Computed values

rVV10 gives triclinic NS2O [P-1] a lowest optical phonon frequency at Γ (imaginary shown as negative) of 38.88 cm^-1.
DFT-HSE06 predicts that PtCoO2 [R-3m] (+3% biaxial strain in the (10-10) plane, other dimensions held) has a lowest optical phonon frequency at Γ (imaginary shown as negative) of 162.6 cm^-1.